At the GGA-PBEsol level, tetragonal KNa3Pt2H4 (potassium sodium platinum hydride) (space group P-4m2) shows a lowest optical phonon at the zone centre (negative if imaginary) of 54.77 cm⁻¹.
At the SCAN level, CaIn2Ga2 (space group P-3m1) shows a volume of 24.9 Å³/atom.